DFT results

[DD-RSH-CAM] monoclinic C5H5ClIAs [P2_1/m], at p = 3 GPa: computed energy gap = 3.78 eV
[r2SCAN+D3(BJ)] triclinic C18H12P4 [P-1], at p = 3 GPa: computed energy gap = 0.21 eV
[hybrid DFT (HSE06)] GaSb (gallium antimonide), -1.6% equibiaxial strain in (001): computed energy gap = 0.70 eV [observed: unstrained GaSb (sphalerite, F-43m): band gap 0.68 eV (298 K)]
[PBEsol+D3(BJ)] InSe, sheet, +0.8% uniaxial strain along a shortest lattice vector: computed energy gap = 1.84 eV